First-principles data

r2SCAN+rVV10 run on Sc(NH3)Br3(010) in P-1, #2, Br-terminated, with Br and H beneath, from the bulk band edges finished: VBM depth below vacuum = 7.46 eV
HSE06 run on MgB9N(0001) in R-3m, #166, Mg-terminated, with 3 B beneath, from the bulk band edges finished: VBM depth below vacuum = 5.59 eV
r2SCAN+rVV10 run on C20H31N8O11V3Zn2(010) in P1, #1, terminated by a half layer of H, with N beneath, from the bulk band edges finished: VBM depth below vacuum = 6.23 eV
r2SCAN run on magnesium aluminate spinel(100) in Fd-3m, #227, terminated by a half layer of Mg, with 2 O beneath, from the bulk band edges finished: VBM depth below vacuum = 6.78 eV
HSE06 run on CdIn2GeAs4(001) in I-42m, #121, terminated by a half layer of In, with 2 As beneath, from the bulk band edges finished: VBM depth below vacuum = 4.75 eV
r2SCAN run on CaGe4O9(001) in C2, #5, O-terminated, with Ge beneath, from the bulk band edges finished: VBM depth below vacuum = 8.18 eV
r2SCAN run on Ba2SrO3(101) in Immm, #71, BaO-terminated, with SrO beneath, from the bulk band edges finished: VBM depth below vacuum = 3.17 eV
HSE06 run on C2H7N4NaO2(011) in Pnma, #62, H-terminated, with H3N beneath, from the bulk band edges finished: VBM depth below vacuum = 6.89 eV